First-principles data

We ran PBEsol on BaSn2 (space group P-3m1) (remark: without LO-TO splitting) and found that its ω_max(Γ) is 152 1/cm.

We ran PBEsol on Ba2SnZrO6 (space group P4/mmm) and found that its lowest zone-center optical phonon frequency (negative if imaginary) is 83.33 1/cm.